Calculated properties

reaction Rh(MeCp)(chd)* + O* → Rh(MeCp)* + cyclo[CH(O)CHCH2CH2CHCH]* on Rh(100), chd: 1,3-cyclohexadiene by harmonic transition-state theory on r2SCAN+rVV10//rev-vdW-DF2 (remark: the same calculation in rev-vdW-DF2 missed its lab check on barriers; an adsorbed state has a lower form, perhaps behind a barrier; the path may rise further; only an estimate, as no saddle converged) → log10 of the forward rate constant in s⁻¹ (200 °C, per site at unit coverages) 5.1, log10 of the forward rate constant in s⁻¹ (300 °C, per site at unit coverages) 6.2, log10 of the forward rate constant in s⁻¹ (400 °C, per site at unit coverages) 7.0
reaction 3 TiSi(s) + SiH3CH3(g) → 2 TiSi2(s) + TiC(s) + 3 H2(g) by rev-vdW-DF2 (remark: not checked against measurements) → electronic reaction energy -0.01 eV, reaction free energy with each gas at 1 bar (200 °C) -1.32 eV, reaction free energy with each gas at 1 bar (300 °C) -1.52 eV, reaction free energy with each gas at 1 bar (400 °C) -1.72 eV
a Ge vacancy near the interface of SiO2 on Si0.75Ge0.25(110) strained to Si, 2.9 Å into the Si0.75Ge0.25 from interface 1, at a site bonded to 1 Ge + 3 Si by r2SCAN (remark: one site in one model; one charge is only metastable; the same calculation in HSE06 missed its lab check) → transition level above valence band of Si0.75Ge0.25 (-1/-2) 0.56 eV
wurtzite GaN in P63mc, In on Ga's site next to Mg on Ga's site, charge 0, spin 1/2, about C1 symmetry, nucleus: Ga with 4 N at 1.91 to 1.96 Å, 1.91 Å from the atom with the most spin, the 3rd highest in isotropic coupling's size of 3 such by HSE06 (remark: may not be the lowest state of this charge; the cell is far too small for this state; sensitive to the k-mesh) → quadrupole coupling eQVzz/h of ⁶⁹Ga -8.93 MHz, field-gradient asymmetry η 0.18, net spin on the atom (in its Voronoi cell) -0.003 electrons, net s spin on the atom (in its PAW sphere) -0.002 electrons, net p spin on the atom (in its PAW sphere) -0.002 electrons, net d spin on the atom (in its PAW sphere) 0.004 electrons